DFT results

transition-state theory on r2SCAN+rVV10 (no better than guessing on published processes) run on bare Cu(111) versus amorphous HfO2 with 6.7 OH per nm², initial uptake of tetrakis(tert-butoxo)hafnium after the inhibitor pyridine (100 Pa; a full layer wherever it stays), precursor at 10 Pa (remark: this method missed its lab check on sticking probabilities; first steps on ideal surfaces, not a film's selectivity; one patch of a glass that a learned potential made; the limits are for a further step that takes 1 s or no time; this approach missed its lab check on selectivity; uptake on Cu(111) is rough) finished: lower limit of log10 r_uptake(Cu(111)) − log10 r_uptake(HfO₂) at 350 °C = -3.9, upper limit of log10 of the uptake rate on Cu(111) over that on HfO₂ at 350 °C = -0.2